formula  space group  method  relative total energy (Fd-3m phase taken as zero) [meV per atom]
CaTi2O4-type magnesium aluminate  -  PET-OMAD-S (machine-learned potential)  81.56
inverse spinel Mg2SnO4  Imma  PBEsol  -29.23